Crystal, Symmetry, Case, Method, Remark, Result
zinc blende AlAs, F-43m, "substitutional chromium impurity at the aluminum site (Cr(Al)), charge state -1, 4 unpaired electrons, free-carrier scattering neglected, defect concentration 1 × 10²⁰ cm⁻³", PBEsol (partly with r²SCAN force constants) + T-matrix and Boltzmann transport, "the same calculation in r2SCAN missed its lab check on dopants that give free carriers; the defect's scattering is probably a little low; leaves out scattering by the defect's spin or reorientation; from a small supercell, whose images affect the defect strongly; sensitive to a small gap between the defect's levels", reduction of the lattice thermal conductivity at 300 K 72 %; added thermal resistivity at 300 K 36 m K/kW
the reaction CH3C(CH2)CH3* → CH3C(CH)CH3* + H* on Si-terminated Mo5Si3(110), -, -, harmonic transition-state theory on optB88-vdW//rev-vdW-DF2, the same calculation in rev-vdW-DF2 missed its lab check on barriers, "log10 of the forward rate constant in s⁻¹ (200 °C) 5.3; log10 of the forward rate constant in s⁻¹ (300 °C) 6.6; log10 of the forward rate constant in s⁻¹ (400 °C) 7.5; log10 of the backward rate constant in s⁻¹ (300 °C, per site at unit coverages) 7.7; log10 of the reaction probability per collision from the gas (300 °C) -0.2"
cubic AuAl2, Fm-3m, "freestanding 0.48-nm-diameter nanowire oriented along the [100] direction, 6 atoms per unit cell, composition Al4Au2, competing magnetic state with local moments up to 0.01 μ_B summing to 0 μ_B", r²SCAN, not checked against measurements; very sensitive to the Fermi level; another spin state competes, "ballistic conductance per cross-sectional area (300 K, current along the wire) 0.269 ×10¹⁵ S/m²"
β-Si3N4(0001) terminated with 6.0 NH2 and 6.0 NH groups per nm², -, "reaction N-H* + SiHMe3 → N-SiMe3* + H2 (first ligand exchange), periodic cell with a 1.50 nm² cross section", r²SCAN+rVV10, this method missed its lab check on barriers, "activation barrier (from the adsorbed state) 1.82 eV; transition-state energy (relative to the separated reactants) 1.45 eV; reverse barrier (from the adsorbed products) 2.23 eV; overall barrier (largest rise from any state to a later one, desorption included) 1.82 eV"
rutile-structured GeO2 (110) surface without adsorbates, -, "etch step CH3F(g) → CH3 (on 1 O) + F (on 1 Ge) (CH3F breaking its C-F bond), periodic slab with a lateral area of 1.07 nm²", HSE06-D3(BJ)//r²SCAN+rVV10, not checked against measurements; sensitive to the slab's thickness, adsorption energy before reaction (negative if bound) -0.70 eV; reaction energy (from the separated reactants to the product) -1.91 eV
wurtzite GaN, P63mc, "Mn on Ga's site next to Zn on Ga's site, charge -1, spin 2, about Cs symmetry, nucleus: Ga with 4 N at 1.92 to 1.96 Å, 3.16 Å from the atom with the most spin, mean of 2 alike", r²SCAN on HSE06 geometries, the isotropic part lacks core polarization; in a test radical the isotropic part was over 25% off the all-electron value, isotropic ⁶⁹Ga hyperfine coupling a 12.3 MHz; axial ⁶⁹Ga hyperfine coupling b (A∥ = a + 2b) 0.73 MHz
α-quartz SiO2, P3221, "C on Si's site next to interstitial H, net spin 0 μB at charge +1 and 1 μB at charge 0, in a metastable form at charge 0", r²SCAN + one-dimensional multiphonon theory with HSE06 coupling, "one charge is never the lowest (negative U); one vibration describes it poorly; depends on where the coupling is taken; such values missed their lab check badly, and real capture can be far faster", direct multiphonon capture cross-section at 300 K (hole capture at charge 0) 3.8e-18 cm²
Cu self-diffusion along the coincidence interface of Cu(111) with Ta-terminated trigonal Ta2N(0001), -, "13:9 surface unit cells, twist angle 13.9°, in-plane strain in Ta2N of -1.2% and -1.2%", PBEsol, the same calculation in r2SCAN missed its lab check; an idealized interface, activation energy including any defect formation (along [-101]) 1.46 eV; activation energy including any defect formation (along [1-21]) 1.46 eV; activation energy in the easiest direction minus the bulk's -0.61 eV
amorphous In-Ga mixed oxide with a molar In-to-Ga ratio of 2:1, -, "O atom (bonded to 2 In and 1 Ga at 1.82 to 2.08 Å), melt-quench model no. 8, without defects", HSE06 on r²SCAN geometries, such values missed their lab check; a learned potential made the glass, quadrupole coupling C_Q of ¹⁷O 6.06 MHz
reaction Ru(acac)2(CO)2(g) + 2 SiH4(g) → Ru(s) + 2 SiH3OC(CH3)(CHC(CH3)(O))(g) + CHCOH(g) + 1/2 O2(g), -, acac: acetylacetonate, RPBE//rev-vdW-DF2, "this method missed its lab check, putting depositions too far uphill", electronic reaction energy 3.95 eV; reaction free energy with each gas at 1 bar (200 °C) 3.42 eV; reaction free energy with each gas at 1 bar (300 °C) 3.28 eV; reaction free energy with each gas at 1 bar (400 °C) 3.15 eV
gaseous ZnEt2(NMe3), -, name: diethyl(trimethylamine)zinc, binary-encounter-Bethe (BEB) theory on G0W0 levels//ωB97X-D3(BJ), not checked against measurements, electron energy at the peak of the ionization cross section 76 eV
θ-Al2O3, C2/m, "vacancy–hafnium complex (Vac(Al)–Hf(Al)), charge 0, spin 1, on the Al site with 4 O at a mean 1.77 Å and the Al site with 4 O at a mean 1.77 Å, about Cs symmetry, nucleus: O with 2 Al at 1.79 to 1.89 Å, with the most spin, mean of 2 alike", r²SCAN on HSE06 geometries, the ground state is unsure, quadrupole coupling eQVzz/h of ¹⁷O -13.1 MHz; net spin on the atom (in its Voronoi cell) 0.777 electrons
amorphous In-Ga mixed oxide with a molar In-to-Ga ratio of 1:5, -, "O atom (neighbours Ga at 1.87 Å (which has 4 O), Ga at 1.90 Å (4 O), Ga at 2.03 Å (3 O); 2.57 Å from the defect) at an O vacancy holding one H (charge -1; as H on metal; the missing O was bonded to 1 In and 2 Ga; nearest metals In at 1.9 Å, Ga at 2.0 Å, Ga at 2.8 Å, Ga at 3.5 Å and Ga at 3.6 Å)", r²SCAN ΔSCF, "not checked against measurements; a learned potential made the glass; it may ionize in a larger cell; metals trap two of the electrons, and in HSE06 such forms are almost never as stable as charge +1; without the cell's charged background, about 0.2 eV higher per unit of positive charge", core-level O 1s binding-energy shift (relative to its element's mean in the defect-free film) -0.46 eV
free-standing (101) slab of tetragonal (P42/nmc) ZrO2 with 6 cation layers, -, "indices referred to a 3.6 × 3.6 × 5.2 Å cell, clean surfaces, 2 Ga substituting for Zr and 1 O vacancy per 45 Å² surface cell, dopants in the top cation layer", r²SCAN+rVV10, not checked against measurements, solution energy (taking up β-Ga2O3 and giving off monoclinic ZrO2) 0.396 eV per Ga; change on doping in the vacuum-level step (face near the dopants minus far face) 0.14 eV
the reaction Si3H8* → SiH3SiH2* + SiH3* on Co/Si-terminated CoSi(100) precovered with 13.7 Si per nm², -, 1.17 nm² cell, rev-vdW-DF2, -, Si-Si distance in the transition state (breaking bond) 2.63 Å; magnitude of the transition state's imaginary frequency (rigid slab) 288 cm-1; net Bader charge on the adsorbate in the transition state -0.04 e; zero-point correction to the forward barrier -0.06 eV
single-layer WS2 stacked on polar single-layer CuInP2Se6, -, "2×2 WS2 on the Cu side of a 1×1 polar layer strained to match, P toward WS2", optB86b-vdW, not checked against measurements; sensitive to the choice of valence shells, interlayer binding energy 21.65 meV/Å²; interlayer spacing between the facing atomic planes 3.300 Å